Simulation summary

Ba4SeS7 (space group P1, no. 1) was studied in DFT (LDA), where its bulk modulus equals 44 GPa.
Within PET-OMat-S+D3(BJ) (machine-learned potential), MgCd4S4Te (space group I-4m2) is found to have a bulk modulus of 54 GPa.
Within PET-OMat-S (machine-learned potential), W6CoIr (space group Pm-3, no. 200) is found to have a bulk modulus of 280 GPa.
LaY5Nb2O14 (space group C2/m, no. 12) was studied in MACE-MPA-0 (machine-learned potential), where its bulk modulus equals 133 GPa.